Calculated properties

Task: estimate the GGA-PBEsol result for ScBiSe (space group P4/nmm).
Answer: lowest optical phonon frequency at Γ (imaginary shown as negative) 37.12 cm⁻¹

Q: What does PET-OMat-S (machine-learned potential) give for V$_{11}$Co (space group Immm)?
A: The lowest optical phonon frequency at Γ (imaginary shown as negative) is 138.3 cm⁻¹.

Q: What does EAM (force field) give for Ti2Al3 (space group P4/m)?
A: The lowest optical phonon frequency at Γ (imaginary shown as negative) is 188.6 cm⁻¹.

Task: estimate the GGA-PBEsol result for Hf$_{2}$NbGe (space group P4/mmm).
Answer: lowest optical phonon frequency at Γ (imaginary shown as negative) 100.5 cm⁻¹

Task: estimate the PET-OMat-S+D3(BJ) (machine-learned potential) result for Cu2SiS3 (space group Imm2).
Answer: lowest optical phonon frequency at Γ (imaginary shown as negative) 70.82 cm⁻¹

Task: estimate the rVV10 result for Sn$_{2}$ZrF$_{8}$ (space group C2/m).
Answer: lowest optical phonon frequency at Γ (imaginary shown as negative) 61.76 cm⁻¹

Task: estimate the GGA-PBEsol result for Zr$_{4}$NbN$_{4}$ (space group I4/m).
Answer: lowest optical phonon frequency at Γ (imaginary shown as negative) 177.9 cm⁻¹

Task: estimate the SevenNet-l3i5 (machine-learned potential) result for V$_{3}$Mo$_{8}$ (space group C2/m).
Answer: lowest optical phonon frequency at Γ (imaginary shown as negative) 63.56 cm⁻¹

Q: What does GGA-PBEsol give for Sc$_{2}$AgGa (space group P4/mmm)?
A: The lowest optical phonon frequency at Γ (imaginary shown as negative) is 107.6 cm⁻¹.

Q: What does PET-MAD-S 1.6 (machine-learned potential) give for SrAu$_{3}$Sn$_{2}$ (space group C2/m)?
A: The lowest optical phonon frequency at Γ (imaginary shown as negative) is 18.49 cm⁻¹.

Q: What does MACE-MPA-0 (machine-learned potential) give for LaPdAg$_{2}$In$_{4}$ (space group R$\bar{3}$m)?
A: The lowest optical phonon frequency at Γ (imaginary shown as negative) is 44.80 cm⁻¹.

Task: estimate the PET-OMat-S (machine-learned potential) result for FePd$_{3}$Cu (space group Cmcm).
Answer: lowest optical phonon frequency at Γ (imaginary shown as negative) 94.07 cm⁻¹